DFT (LDA) predicts that neutral H at an interstitial site (Hᵢ) in ordered Zr₂Ge₀.₅Si₀.₅ (P4/mcc, No. 124) (24 atoms per supercell, pure elements as reference) (remark: doubtful: it includes the strain energy of another functional's geometry) has a ΔE_f of -1.4 eV.